orthorhombic antipolar Hf0.25Zr0.75O2 (space group No. 61, Pbca) containing yttrium on 6.25% of its cation sites and charge-balancing oxygen vacancies on 1.56% of its O sites, σ = 0, single SQS configuration, Zr23Hf7Y2O63 | r²SCAN+rVV10 | effective coordination number (ECN) of O: 3.4 | average length of bonds to O: 2.146 Å